## zinc-blende-type AlN alloyed with Cr at a cation fraction of 4.17%, fully relaxed, single Al46Cr2N48 SQS
r²SCAN+rVV10 results
mean Bader charge of Al: 2.49 e
mean Bader charge of Cr: 1.57 e
mean Bader charge of N: -2.45 e

## R3m InGaZnO4 with 25% of the Ga atoms replaced by Sc (3.1×10²¹ cm⁻³), gallium and zinc occupying different crystal layers, neutral dopant superlattice, r2SCAN cell parameters of the undoped host, SOC excluded
LAK on r²SCAN geometries results
remark: the same calculation in HSE06 missed its lab check
theoretical change in the band gap on doping (between the host-like band edges): 0.246 eV

## the reaction N(CH3)2* → CH3NCH2* + H* on Mo/N-terminated β-Mo2N(001)
optB88-vdW//rev-vdW-DF2 results
remark: the same calculation in rev-vdW-DF2 missed its lab check
activation barrier from the adsorbed reactant: 0.58 eV

## W(110) with 3.5 Cl/nm² on the terrace, etch step *WO2 + *Cl → WO2Cl(g) (the W is an adatom, and takes Cl from the terrace), 1.13 nm^2 surface supercell
RPBE//r²SCAN+rVV10 results
remark: not checked against measurements; the open-shell product is less sure
reaction energy (to the separated products): 4.08 eV
desorption energy of the gaseous product: 3.78 eV

## α-AlF3(01-12) at its fivefold-coordinated site, reaction Al* + THF(g) → Al(THF)* at a top Al atom (originally bonded to 5 F), 1.92 nm^2 surface supercell
RPBE//r²SCAN+rVV10 results
remark: not checked against measurements
reaction energy of the ligand's uptake: -0.72 eV

## amorphous HfO2 with 6.7 OH/nm², H2O adsorbed on a full inhibitor layer of hexanethiol (bound by HexSH + OH* → C6H13S* + H2O; 4.2 per nm²), simulation cell cross-section 1.19 nm²
optB88-vdW//r²SCAN+rVV10 results
remark: r2SCAN+rVV10 missed its lab check on layers' densities and losses; one patch of a glass that a learned potential made
molecular adsorption energy (negative if bound): -0.67 eV

## gaseous As(SiH3)2, name: bis(silyl)arsenic
ωB97M-V//ωB97X-D3(BJ) results
remark: not checked against measurements
vertical ionization energy: 8.75 eV
adiabatic ionization energy (the cation is rearranged): 7.90 eV
vertical electron affinity: 1.92 eV
adiabatic electron affinity: 2.15 eV
anion vertical detachment energy: 2.35 eV

## Ag in place of one Ru atom 2.2 Å below the Ru/Si-terminated CsCl-type RuSi(110) surface
rev-vdW-DF2 results
height of Ag above the clean surface's top atoms: -2.14 Å
displacement of Ag from the lattice site: 0.07 Å
distance from Ag to the nearest Si: 2.62 Å
distance from Ag to the nearest Ru: 2.80 Å
Bader charge of Ag: -0.23 e
largest displacement of a host atom: 0.30 Å

## PF3 adsorbed on CO-precovered Ru(0001) with 5.7 CO per nm², cell cross-section 1.59 nm^2
rev-vdW-DF2 results
net Bader charge on the adsorbate: -0.02 e
work function change on adsorption: 0.06 eV
highest harmonic wavenumber of the adsorbate: 831 cm-1

## substoichiometric polar Pca2_1 Hf0.5Zr0.5O2 with uncompensated oxygen vacancies occupying 1.56% of the O sublattice, (001)-oriented film, ε = 0% (biaxial), one Hf16Zr16O63 special quasirandom structure, monodomain, x1 along the long cell axis, x3 along P referenced to fluorite
r2SCAN results
remark: not checked against measurements
piezoelectric constant e33: -1.52 C/m²
piezoelectric constant e31: -1.75 C/m²
piezoelectric constant e32: -1.62 C/m²
piezoelectric constant e15: -0.27 C/m²
piezoelectric constant e24: 0.68 C/m²

## reduced-density amorphous InGaZnO4 (ρ = 5.53 g cm⁻³), O atom (neighbours Zn at 1.98 Å (which has 3 O), Zn at 2.04 Å (4 O), In at 2.13 Å (6 O), In at 2.14 Å (5 O); 2.67 Å from the defect) at an O vacancy holding one H (charge +1; as H on metal; the missing O was bonded to 2 In, 1 Ga and 1 Zn; nearest metals Ga at 1.7 Å, Zn at 2.0 Å, In at 2.6 Å, In at 2.9 Å and Ga at 3.2 Å)
r²SCAN ΔSCF results
remark: not checked against measurements; a learned potential made the glass; without the cell's charged background, about 0.2 eV higher per unit of positive charge
core-level O 1s binding-energy shift (relative to its element's mean in the defect-free film): 0.23 eV

## amorphous Ta2O5 with 4.7 OH/nm², MoO2Cl2 adsorbed on a full inhibitor layer of butanethiol (bound by BuSH + OH* → C4H9S* + H2O; 3.1 per nm²), less one molecule per cell,, 1.27 nm² surface unit cell, gas-phase pressure of 10 Pa
transition-state theory on optB88-vdW//r²SCAN+rVV10 results
remark: not checked against measurements; one patch of a glass that a learned potential made; the slab has a lower form; with estimated vibrations
log10 of the equilibrium fractional coverage by the intact molecule, ignoring reactions (400 °C): -6.0

## α-Al2O3, diffusion of interstitial phosphorus, path: the lowest for long-range travel, charge -1
HSE06 results
remark: a rival form or path lies close; not checked against measurements
lowest principal value of the saddle's elastic dipole less the ground state's orientation average (positive if it expands the crystal): -0.9 eV
middle principal value of the saddle's elastic dipole less the ground state's orientation average (positive if it expands the crystal): 5.4 eV
highest principal value of the saddle's elastic dipole less the ground state's orientation average (positive if it expands the crystal): 24.0 eV

## gas-phase dissociation As(CF3)⁺ (rearranged) → As⁺ + CF3
ωB97M-V//ωB97X-D3(BJ) results
remark: not checked against measurements; an atom's spin-orbit lowering may be too small
dissociation energy at 0 K: 3.47 eV

## loss of Br⁺ from gas-phase CH2Br⁺ leaving neutral CH2
ωB97M-V//ωB97X-D3(BJ) results
remark: not checked against measurements
dissociation energy at 0 K: 6.50 eV

## gas-phase dissociation Ga(NEtMe)3⁻ → Ga(NEtMe)2 + NEtMe⁻
ωB97M-V//ωB97X-D3(BJ) results
remark: not checked against measurements
dissociation energy at 0 K: 2.67 eV

## Ca2MgPt2 in Immm, single-crystalline, (110) top surface, in-plane current with I ⟂ [1-11], specularity parameter p = 0 at all surfaces
r²SCAN + a Boltzmann size-effect model results
remark: not checked against measurements; its bulk resistivity comes from a calculation that missed its lab check
square-wire resistivity at 295 K (5 nm wide): 47.2 μΩ cm
square-wire resistivity at 295 K (10 nm wide): 28.6 μΩ cm
square-wire resistivity at 295 K (20 nm wide): 19.1 μΩ cm

## Ta((CH3)3CN)(N(CH3)2)2 adsorbed on Al-terminated Al3Ta(110)
rev-vdW-DF2 results
net Bader charge on the adsorbate: -0.86 e
work function change on adsorption (one adsorbate per 1.86 nm²): -0.71 eV
highest harmonic wavenumber of the adsorbate: 3027 cm-1

## monoclinic ZrO2 (P21/c) alloyed with Zn and Mo at 3.12% and 3.12% of the metal sites, respectively, fully relaxed, single Zr30ZnMoO64 SQS
LDA results
remark: not checked against measurements
shortest edge of the pseudocubic cell: 5.073 Å
middle edge of the pseudocubic cell: 5.169 Å
longest edge of the pseudocubic cell: 5.229 Å

## SiO2(101) (α-cristobalite, 4.9 single silanols/nm²), band of the O-H stretch of OH bonded to Hf (the 2nd highest in wavenumber of 3 such; one mode per cell) at the reacting site before the step Hf-O-H* + ZrCl4 → Hf-O-ZrCl3* + HCl (earlier: HfCl4 binds at O-H and loses Cl as HCl, then H2O replaces the grafted group's Cl with OH, releasing HCl (three times)), supercell cross-section 1.6 nm²
r²SCAN+rVV10 results
remark: not checked against measurements
infrared intensity (per cell, field normal to the surface): 0.3 km/mol

## isolated neutral Tc–Sb diatomic system, lowest-energy electronic solution found
scalar-relativistic r²SCAN results
highest occupied orbital energy (1.4 Å apart): -3.80 eV
highest occupied orbital energy (1.5 Å apart): -4.08 eV
highest occupied orbital energy (1.6 Å apart): -4.09 eV
highest occupied orbital energy (1.8 Å apart): -3.96 eV
highest occupied orbital energy (2 Å apart): -3.94 eV
highest occupied orbital energy (2.2 Å apart): -4.05 eV

## the gas-phase dissociation ZrCl2(NH2)⁺ → ZrCl(NH2) + Cl⁺
ωB97M-V//ωB97X-D3(BJ) results
remark: not checked against measurements; a ground state's spin is unsure
dissociation energy at 0 K: 11.30 eV

## 4H-SiC, substitutional antimony on the carbon site (Sb_C), 4H structure, h site of the C sublattice, defect charge +1, 1 × 10^20 defects per cm³, scattering by free carriers omitted, mean over directions
HSE06 (partly with r²SCAN force constants) + T-matrix and Boltzmann transport results
remark: the same calculation in r2SCAN missed its lab check on dopants that give free carriers; the defect's scattering is probably a little low; from a small supercell, whose images affect the defect strongly
lattice thermal conductivity at 300 K (free paths limited by boundaries to 20 nm): 24.5 W/(m K)
lattice thermal conductivity at 300 K (free paths limited by boundaries to 100 nm): 50.1 W/(m K)
lattice thermal conductivity at 300 K (free paths limited by boundaries to 1000 nm): 79.3 W/(m K)

## isolated neutral Cl–Co diatomic system, lowest electronic state found, head-on collision, vs. center-of-mass energy
scalar-relativistic PBE0 results
remark: not checked against measurements
distance of closest approach (at 1 eV): 1.558 Å
distance of closest approach (at 3 eV): 1.492 Å
distance of closest approach (at 10 eV): 1.343 Å
distance of closest approach (at 30 eV): 1.138 Å
distance of closest approach (at 100 eV): 0.884 Å
distance of closest approach (at 300 eV): 0.687 Å